Calculated properties

| formula | symmetry | theory | remark | top optical phonon [cm-1] |
|---|---|---|---|---|
| In5AlP5Bi | P3m1 | GFN1-xTB (tight binding) | without LO-TO splitting | 353 |